According to HSE06, K substituting for Ti in TiO2-II (Pbcn) (1 in 8) has a mean distance from the doped site to its 6 nearest neighbours of 2.545 Å and a change in volume per atom of 15.03 %. At the BEEF-vdW level, neutral antisite scandium on the platinum sublattice in orthorhombic Sc3PtC (Imma, orthorhombic) (30-site supercell, all Δμ = 0 relative to the elemental phases) (remark: doubtful: it includes the strain energy of another functional's geometry) shows a formation energy of 3.6 eV.